First-principles data

Formula; Space group; Functional; Remark; Result; lab value
Ru2USi2; I4/mmm, #139; DFT-PBEsol; not the ground state; "density of states within about 0.2 eV of the Fermi level 1.139 states/eV per atom; spin polarisation near the Fermi level 50.97 %; largest spin moment on one atom 1.541 μB"; ordered moment = 0.03 μB (for U, approximate saturation moment)
In3ZnRh2Y3; P-62m, #189; r2SCAN-L; -; density of states within about 0.2 eV of the Fermi level 0.618 states/eV per atom; -